When substitutional Cl at a site 3.0 Å below the Mo(100) surface is calculated with r2SCAN+rVV10 on rescaled rev-vdW-DF2 geometries (remark: the same calculation in rev-vdW-DF2 missed its lab check on pure metals), the substitution energy (Cl taken from gaseous HCl minus ½ H2, Mo returned to solid Mo) is 3.77 eV and the segregation energy (from the like site 4.6 Å deep, negative if this site is favored) is -0.72 eV. When one C-for-Al substitution 4.7 Å deep in θ-CuAl$_2$(001) with Al termination (C relaxes off the site) is calculated with r2SCAN+rVV10 on rescaled rev-vdW-DF2 geometries (remark: the same calculation in rev-vdW-DF2 missed its lab check on pure metals), the substitution energy (C taken from gaseous CH4 minus 2 H2, Al returned to solid Al) is 3.76 eV. We ran RPBE on rescaled rev-vdW-DF2 geometries on one Sn atom filling a single Ru vacancy 4.3 Å beneath the Al-terminated (100) facet of RuAl (remark: the same calculation in rev-vdW-DF2 missed its lab check on pure metals) and found that its substitution energy (Sn taken from solid α-Sn, Ru returned to solid Ru) is 1.34 eV. When Ge substituting for one Al atom at a depth of 2.7 Å in Al-terminated γ-TiAl(110) (indices of the four-atom cell) is calculated with r2SCAN+rVV10 on rescaled rev-vdW-DF2 geometries (remark: the same calculation in rev-vdW-DF2 missed its lab check on pure metals; the slab may have a lower magnetic state), the substitution energy (Ge taken from solid Ge, Al returned to solid Al) is -0.22 eV and the segregation energy (from the like site 5.5 Å deep, negative if this site is favored) is 0.08 eV. We ran RPBE on rescaled rev-vdW-DF2 geometries on one Hf atom filling a single Ta vacancy 4.0 Å beneath the Al-terminated (110) facet of Al$_3$Ta (remark: the same calculation in rev-vdW-DF2 missed its lab check on pure metals) and found that its substitution energy (Hf taken from solid Hf, Ta returned to solid Ta) is -0.14 eV. When Al in place of one Si atom 5.1 Å below the Si-terminated C49-TiSi2(021) surface (axes a < c < b) is calculated with rev-vdW-DF2 (remark: this method missed its lab check on pure metals; the real surface would probably be partly covered by its own adatoms), the substitution energy (Al taken from solid Al, Si returned to solid Si) is 0.16 eV. When a single substitutional Sb impurity in the surface plane of Ta(110) is calculated with rev-vdW-DF2 (remark: this method missed its lab check on pure metals), the substitution energy (Sb taken from gaseous SbH3 minus 3/2 H2, Ta returned to solid Ta) is -3.20 eV and the segregation energy (from the like site 4.6 Å deep, negative if this site is favored) is -1.55 eV. When one Ni atom filling a single Co vacancy 3.8 Å beneath the Si-terminated (111) facet of CoSi$_2$ is calculated with rev-vdW-DF2 (remark: this method missed its lab check on pure metals; the thin clean slab is slightly more stable with its upper planes slid), the substitution energy (Ni taken from ferromagnetic solid Ni, Co returned to ferromagnetic solid Co) is 0.02 eV.